First-principles data

- (111) face of silicon with one hydrogen atom chemisorbed on each outermost atom, band of the umbrella of CH3 bonded to N (mixed with the antisymmetric deformation of CH3 bonded to N; 3 modes per cell) at the reacting site after the step Si-H* + Hf(NEtMe)4 → Si-Hf(NEtMe)3* + HNEtMe, computational cell 1.2 nm² in area: PBEsol (remark: not checked against measurements; the product may have lower forms; rough, from few k-points) infrared intensity per cell, sum of the two in-plane polarizations 40 km/mol